DFT results

r²SCAN predicts that substitutional chromium on the hafnium site (Cr_Hf) in monoclinic HfO2 (charge-state-specific ground-state geometry) (remark: the supercell may bias an open shell's anisotropy; not checked against measurements) has a lowest principal value of the elastic dipole (positive if it expands the crystal) (charge -2, Fermi level at the valence band top) of 0.4 eV, a middle principal value of the elastic dipole (positive if it expands the crystal) (charge -2, Fermi level at the valence band top) of 4.6 eV and a highest principal value of the elastic dipole (positive if it expands the crystal) (charge -2, Fermi level at the valence band top) of 10.7 eV.